Computed values

Q: What does PBEsol on HSE06 geometries give for a rhodium-on-titanium substitution (Rh(Ti)) in rutile TiO₂ (charge 0, spin 1/2, about C2h symmetry, nucleus: Ti with 6 O at 1.92 to 1.99 Å, 3.58 Å from the atom with the most spin, mean of 4 alike) (remark: not checked against measurements)?
A: The nuclear quadrupole coupling constant C_Q of ⁴⁷Ti is -15.2 MHz.

Task: estimate the r2SCAN+rVV10 result for anatase TiO2 with 2 In for Ti and 1 Mo for Ti in 16 formula units (lowest arrangement found, stress-free, space group C2, the ideal anatase cell's axes a ≤ b) (remark: this method missed its lab check; functionals disagree on whether it's polar; the cell is polar, so this may be a frozen ferroelectric's response).
Answer: soft phonon frequency for polarization along a 108 cm⁻¹, b-axis soft-mode frequency 108 cm⁻¹, soft TO mode frequency for E ∥ c 311 cm⁻¹, soft-mode fraction of the ionic dielectric tensor component ε_ion,aa 0.11, soft-mode fraction of the ionic dielectric constant along b 0.11 and relative weight of the soft mode in the phonon part of the permittivity (E ∥ c) 0.31

Task: estimate the HSE06-D3(BJ)//r2SCAN+rVV10 result for the reaction O-AlMe2* + H2O2 → O-AlMe(OMe)* + H2O (oxidant's insertion; following O-H* + AlMe3 → O-AlMe2* + CH4; the grafted Al is bonded to one O and one OH of the surface) on OH-terminated α-cristobalite SiO₂(101) with 4.9 OH nm⁻² as single silanols (1.63 nm² cell) (remark: not checked against measurements; a lower path may exist).
Answer: transition-state energy above the adsorbed reactants 1.02 eV, TS energy relative to isolated reactants 0.23 eV, reverse barrier from an intermediate 5.27 eV and overall ΔE‡ including the desorption step (greatest rise from any state to any that follows it) 1.05 eV

Task: estimate the r2SCAN ΔSCF on r2SCAN+rVV10 geometries result for an O atom (bonded to H and C, and to La of the surface; donating an H bond to O) of intact adsorbed acetylacetone (enol) on hydroxylated hexagonal La₂O₃(0001) (10.0 OH/nm²) (coverage 0.83 per nm²) (remark: its lab check passed, but had no case like this; one of several forms of this termination; the surface is metastable, as it has a lower form; the substrate's O line converged slowly; at best metastable, as a reacted form is lower; a bond of the surface opens; a little less sure, as it converged slowly).
Answer: XPS chemical shift of O 1s from the substrate component 3.55 eV and final-state contribution to the O 1s core-level shift relative to the substrate peak 1.56 eV

Q: What does HSE06 hybrid DFT give for vacancy-assisted diffusion of substitutional nitrogen on oxygen sites in zircon-type HfSiO₄ (path: the lowest for long-range travel along one line, charge -1) (remark: not checked against measurements)?
A: The diffusion energy barrier is 4.22 eV.

Q: What does r2SCAN meta-GGA give for an In atom (bonded to 5 O; 2.98 Å from the defect) at an O vacancy (charge 0; the missing O was bonded to 4 Zn; nearest metals Zn at 1.6 Å, Zn at 1.7 Å, Zn at 1.8 Å, Zn at 2.5 Å and In at 3.0 Å) in amorphous In-Zn oxide (In:Zn = 1:5) (remark: such values missed their lab check, which had only other elements; a learned potential made the glass; it may ionize in a larger cell)?
A: The QCC C_Q for In-115 is -259 MHz and the quadrupolar asymmetry parameter η_Q is 0.35.

Q: What does r2SCAN+rVV10 give for aluminum- and niobium-codoped HfO₂, space group Pbcn (No. 60), cation-site fractions 6.25% Al and 6.25% Nb (clamped to the polar phase's (001) plane at 0% biaxial strain, in its own lowest orientation, one quasi-random Hf28Al2Nb2O64 cell)?
A: The cell volume divided by the number of cation sites is 36.29 Å3 and the mean biaxial stress (tension positive) is 6.6 GPa.

Task: estimate the ωB97X-D3(BJ) result for gaseous Hf(NMe2)3(OSiH3) (name: tris(dimethylamido)(siloxo)hafnium).
Answer: ZPE 7.471 eV

Task: estimate the rev-vdW-DF2//r2SCAN+rVV10 result for the reaction N-H* + Ti(OiPr)4 → N-Ti(OiPr)3* + iPrOH (first ligand exchange) on AlN(101̄0) surface with one NH₂ bonded to each topmost Al atom and one H to each topmost N atom (0.93 nm² cell) (remark: r2SCAN+rVV10 missed its lab check on barriers; crowded by its periodic images).
Answer: transition-state energy above the adsorbed reactants 0.77 eV, TS energy relative to isolated reactants -0.29 eV and activation barrier for the reverse reaction, starting from the adsorbed products 0.09 eV

Q: What does r2SCAN meta-GGA give for HfO₂ in the polar orthorhombic (Pca2₁) phase with anion-site N (3.12%) and compensating vacancies on 1.56% of the O sites ((001) film at 0% biaxial strain, Hf32O61N2 cell, uniform polarization reversal with the polar and spacer layers swapping roles) (remark: not checked against measurements)?
A: The ferroelectric switching barrier is 75.9 meV per formula unit, the energy difference between the reversed and initial states at fixed dopant positions is 31.7 meV per formula unit and the half of the polarisation reversal 2P_s along the c-axis is 50.1 μC cm⁻².

Task: estimate the HSE06 hybrid DFT result for a missing nitrogen atom (v(N)) in BN (F4̄3m) (net spin 1 μB at charge 0 and 0 μB at charge -1) (remark: such barriers missed their lab check, and real ones can be far lower).
Answer: E_b,n (classical, CC diagram, q = 0 before capture) 0.02 eV, activation barrier for capture of an electron at charge 0, Marcus model 0.03 eV, classical activation energy for hole capture at charge -1, from the CC diagram 2.20 eV and nonradiative hole capture barrier in the Marcus approximation, charge state -1 before capture 1.66 eV

Task: estimate the PBEsol on HSE06 geometries result for N on P's site next to Si on Ga's site in zinc-blende GaP (F-43m) (charge 0, spin 1/2, about Cs symmetry) (remark: probably depends on the cell's size).
Answer: total spin population on the Ga atoms 0.44 electrons, total spin population on the N atoms 0.08 electrons, total spin population on the P atoms 0.38 electrons and total spin population on the Si atoms 0.10 electrons

Task: estimate the HSE06 on r2SCAN geometries result for an O atom (bonded to 3 In and 1 Zn at 2.08 to 2.36 Å) in amorphous In-Ga-Zn-O (In:Ga:Zn = 3:2:1) (defect-free, quenched sample 5) (remark: such values missed their lab check; a learned potential made the glass).
Answer: electric quadrupole coupling constant C_Q of the O-17 nucleus 3.81 MHz

Q: What does r2SCAN meta-GGA give for an O atom (neighbours Zn at 2.05 Å (which has 5 O), In at 2.14 Å (5 O), In at 2.17 Å (6 O), In at 2.17 Å (5 O); 3.39 Å from the defect) at an O vacancy (charge +2; the missing O was bonded to 3 In and 1 Zn; nearest metals Zn at 1.3 Å, In at 2.3 Å, In at 2.4 Å, In at 2.9 Å and Zn at 3.2 Å) in amorphous In-Zn-O with In:Zn = 5:1 (remark: such values missed their lab check; a learned potential made the glass; includes a lasting rearrangement of the glass)?
A: The electric quadrupole coupling constant C_Q of the O-17 nucleus is 2.62 MHz and the quadrupolar asymmetry parameter η_Q is 0.65.

Task: estimate the TASK result for interstitial oxygen close to the interface of amorphous Al₂O₃ with the (001) face of In₂O₃ in the bixbyite structure (7.5 Å into the bixbyite In2O3 from interface 1, bonded to 1 In + 2 O at charge +2, bonded to 4 In at charge -2) (remark: one site in one model; the same calculation in HSE06 missed its lab check).
Answer: ε(+1/0) above E_V of bixbyite In₂O₃ 0.43 eV

Q: What does HISS give for Cr on In's site in zinc-blende InP (F-43m) (net spin 3 μB at charge 0 and 4 μB at charge -1) (remark: such values missed their lab check)?
A: The photoluminescence linewidth at 0 K for recombination of a conduction-band electron with the defect in charge state 0 is 0.15 eV and the full width at half maximum of the emission band at 0 K for hole capture at charge -1 is 0.15 eV.

Task: estimate the HSE06 hybrid DFT result for an As vacancy near the interface of Al2O3 on cation-terminated In0.5Ga0.5As(001) (7.9 Å into the In0.5Ga0.5As from interface 1, the upper cation-terminated (001) face of In0.5Ga0.5As against Al2O3, at a site bonded to 2 Ga + 2 In) (remark: one site in one model; one charge is only metastable; this method missed its lab check).
Answer: vertical charge transition level above the In₀.₅Ga₀.₅As VBM (charge +1 → 0) 1.17 eV, reorganisation energy released in charge state 0 after vertical charge transition from +1 0.41 eV, vertical charge transition level above the In₀.₅Ga₀.₅As VBM (charge 0 → +1) 0.32 eV, reorganisation energy released in charge state +1 after vertical charge transition from 0 0.44 eV and ΔQ = (Σ m_i ΔR_i²)^½ between charge states +1 and 0 6.0 amu^½ Å

Q: What does r2SCAN on r2SCAN+rVV10 geometries give for a surface Cu atom (bonded to 9 Cu, and to Ti of the adsorbate; level with the adsorbate-free surface's top heavy atom; Cu-Cu 2.46 to 2.54 Å, Cu-adsorbate Ti 2.61 Å; one of 2 alike) beside the adsorbed product of the step Ti(NMe2)3* → Ti(NMe2)2* + NMe2* (earlier: Ti(NMe2)4 dissociates at its bond to NMe2) on pristine copper (111) substrate (coverage 1.14 per nm²) (remark: the product may have lower forms)?
A: The ground-state QTAIM charge of Cu is -0.23 e, the Bader atomic charge q(Cu) in the core-hole final state, hole charge counted is 0.24 e and the spread of initial-state Cu 2p3/2 binding-energy shifts over like sites (maximum minus minimum) is 0.36 eV.

Q: What does r2SCAN+rVV10 give for the reaction N-H* + P(NMe2)3 → N-P(NMe2)2* + HNMe2 (first ligand exchange) on β-Si₃N₄(0001) (NH₂: 6.0/nm², NH: 6.0/nm²) (1.50 nm² cell)?
A: The TS bond length of the new H-N bond is 1.06 Å, the TS bond length of the new P-N bond is 2.27 Å, the TS bond length of the scissile N-H bond is 1.73 Å and the TS bond length of the scissile P-N bond is 1.97 Å.

Task: estimate the optB88-vdW on rev-vdW-DF2 geometries result for an ordered monolayer of the carboxylic acid C13H10O2 (R-COOH → RCOO* + ½ H2, R = biphenyl-4-yl) on pristine (111) facet of Rh (4.6 molecules per nm², 2 per cell) (remark: this kind of calculation missed its lab check; such changes were mostly too negative; noisy by about 0.05 eV).
Answer: work function difference (coated minus uncoated) -1.90 eV

Task: estimate the optB88-vdW//rev-vdW-DF2 result for the reaction MoHCp(CO)3* → MoH(cyclo[CCHCHCHCH])(CO)3* + H* on Mo(110) precovered with 1.7 (Cp) per nm² (1.75 nm² cell) (remark: the same calculation in rev-vdW-DF2 missed its lab check on clean surfaces' barriers; an adsorbed state may be short-lived; it may split as it lands; the barrier may be too high, as the path starts above the reactants' lowest state).
Answer: forward barrier E_a,fwd, referenced to the adsorbed reactant 1.82 eV

Q: What does ωB97M-V/SMD//B3LYP-D4 give for the oxidation of the Si–H bond in the SiGe cluster model SiH(GeH₃)₂–H by H₂SO₅ in aqueous solution (3 further explicit waters, etchant at 1 mol/L, its parts already together, one-step oxidation) (remark: this method missed its lab check)?
A: The electronic energy of the reactant complex relative to the isolated reactants is -20.3 kJ/mol and the E_el(product complex) − E_el(separated reactants) is -458.4 kJ/mol.

Q: What does r2SCAN meta-GGA give for a Zn atom (bonded to 4 O at 1.93 to 2.01 Å) in amorphous In-Ga-Zn-O (In:Ga:Zn = 1:3:6) (defect-free, quenched sample 5) (remark: such values missed their lab check; a learned potential made the glass)?
A: The C_Q (e²qQ/h) of ⁶⁷Zn is 13.1 MHz and the quadrupolar asymmetry parameter η_Q is 0.27.

Task: estimate the LAK with a full core hole on r2SCAN geometries result for an O atom (neighbours Zn at 2.02 Å (which has 5 O), In at 2.12 Å (6 O), In at 2.12 Å (5 O), In at 2.33 Å (6 O)) in amorphous In-Ga-Zn-O (In:Ga:Zn = 10:1:1) (defect-free, quenched sample 5, 1 eV broadening, energy scale calibrated to ZnO's measured peak) (remark: not checked against measurements; a learned potential made the glass).
Answer: oxygen K-edge photoabsorption cross section at peak 1 of 3 0.74 Mb, O K-edge XAS peak cross-section (peak 2 of 3) 0.96 Mb and absolute height of the 3rd of 3 oxygen K-edge absorption peaks 0.33 Mb